Computed values

gaseous IrOBr3, name: tribromooxoiridium by ωB97X-D3(BJ) -> net atomic charge of iridium in the Hirshfeld scheme 0.42 e, net atomic charge of oxygen in the Hirshfeld scheme -0.19 e, Hirshfeld net atomic charge on each bromine -0.08 e
gaseous IrH(CO)2⁻, doublet, anion of: dicarbonylhydridoiridium by ωB97X-D3(BJ) -> net atomic charge of iridium in the Hirshfeld scheme -0.31 e, net atomic charge of hydrogen in the Hirshfeld scheme -0.19 e, lowest carbonyl ligand Hirshfeld charge q(CO) -0.27 e, max. signed Hirshfeld charge on one CO ligand -0.23 e, integrated spin density on the Ir atom (Hirshfeld partitioning) 0.66, integrated spin density on the H atom (Hirshfeld partitioning) 0.04
gaseous Ir(SiH3)(CO)⁺, doublet, rearranged, cation of: carbonyl(silyl)iridium by ωB97X-D3(BJ) -> net atomic charge of iridium in the Hirshfeld scheme 0.31 e, integrated spin density on the Ir atom (Hirshfeld partitioning) 0.99
gaseous IrClBr⁻, triplet, anion of: bromochloroiridium by ωB97X-D3(BJ) -> net atomic charge of iridium in the Hirshfeld scheme -0.22 e, net atomic charge of chlorine in the Hirshfeld scheme -0.39 e, net atomic charge of bromine in the Hirshfeld scheme -0.40 e, integrated spin density on the Ir atom (Hirshfeld partitioning) 1.78, integrated spin density on the Cl atom (Hirshfeld partitioning) 0.11, integrated spin density on the Br atom (Hirshfeld partitioning) 0.11
gaseous IrH2, name: iridium dihydride by ωB97X-D3(BJ) -> net atomic charge of iridium in the Hirshfeld scheme 0.09 e, Hirshfeld net atomic charge on each hydrogen -0.04 e, integrated spin density on the Ir atom (Hirshfeld partitioning) 1.01, Hirshfeld spin population on each H atom 0.00
gaseous Ir(Me-amd)⁺, doublet, cation of: (N,N'-dimethylacetamidinato)iridium by ωB97X-D3(BJ) -> net atomic charge of iridium in the Hirshfeld scheme 0.45 e, Hirshfeld charge on the N,N'-dimethylacetamidinato ligand 0.55 e, integrated spin density on the Ir atom (Hirshfeld partitioning) 0.74, Hirshfeld spin population on the N,N'-dimethylacetamidinato ligand 0.26
gaseous Ir(allyl), name: (allyl)iridium by ωB97X-D3(BJ) -> net atomic charge of iridium in the Hirshfeld scheme 0.10 e, net Hirshfeld charge on the allyl ligand -0.10 e
gaseous IrCp(CO)(OH2), name: aqua(carbonyl)(cyclopentadienyl)iridium by ωB97X-D3(BJ) -> net atomic charge of iridium in the Hirshfeld scheme -0.02 e, Hirshfeld partial charge on the cyclopentadienyl (Cp) ligand -0.04 e, total Hirshfeld charge of the carbon monoxide ligand -0.18 e, Hirshfeld charge on the aqua ligand 0.24 e
gaseous Ir(MeCp), name: (methylcyclopentadienyl)iridium by ωB97X-D3(BJ) -> net atomic charge of iridium in the Hirshfeld scheme 0.03 e, Hirshfeld charge q(MeCp) -0.03 e, integrated spin density on the Ir atom (Hirshfeld partitioning) 1.61, spin population on the MeCp fragment from Hirshfeld analysis 0.39
gaseous IrBr3, name: iridium tribromide by ωB97X-D3(BJ) -> net atomic charge of iridium in the Hirshfeld scheme 0.18 e, minimum Hirshfeld atomic charge q(Br) -0.06 e, highest net charge on an individual bromine atom from Hirshfeld population analysis -0.05 e, integrated spin density on the Ir atom (Hirshfeld partitioning) 1.33, lowest Hirshfeld spin population among the bromine atoms 0.13, most positive spin population of an individual bromine atom from Hirshfeld analysis 0.27
gaseous IrO2F2, name: difluorodioxoiridium by ωB97X-D3(BJ) -> net atomic charge of iridium in the Hirshfeld scheme 0.79 e, minimum Hirshfeld atomic charge q(O) -0.20 e, highest net charge on an individual oxygen atom from Hirshfeld population analysis -0.19 e, Hirshfeld net atomic charge on each fluorine -0.20 e, integrated spin density on the Ir atom (Hirshfeld partitioning) 0.35, lowest Hirshfeld spin population among the oxygen atoms 0.30
gaseous Ir(OAc)3⁺, doublet, cation of: tris(acetato)iridium by ωB97X-D3(BJ) -> net atomic charge of iridium in the Hirshfeld scheme 0.66 e, Hirshfeld charge on each acetato ligand 0.11 e, integrated spin density on the Ir atom (Hirshfeld partitioning) 0.83, Hirshfeld spin population on each acetato ligand 0.06